First-principles data

DFT-PBEsol predicts that InTiO3 [Pm-3m, cubic] has a density of states within about 0.2 eV of the Fermi energy of 0.257 states/eV per atom.
revPBE gives ordered In0.5Al1.5O3 [R3, rhombohedral] (same cell size and shape as GaAl3O6) a calculated lowest direct bandgap of 4.160 eV.